formula & space group & case & method & result \\
\hline
zincblende ZnS & - & Cu_Zn center & r2SCAN meta-GGA & distance from the Cu atom to its nearest neighbour, S (charge 0) 2.31 Å; displacement of the Cu atom from the lattice site (charge 0) 0.01 Å \\
stibnite Sb2S3 & Pnma & interstitial Cu & r2SCAN+rVV10 & distance from the Cu atom to its nearest neighbour, S (charge +3) 2.29 Å; distance from the Cu atom to its nearest neighbour, S (charge +1) 2.22 Å; distance from the Cu atom to its nearest neighbour, S (charge -1) 2.20 Å; distance from the Cu atom to its nearest neighbour, S (charge -3) 2.22 Å \\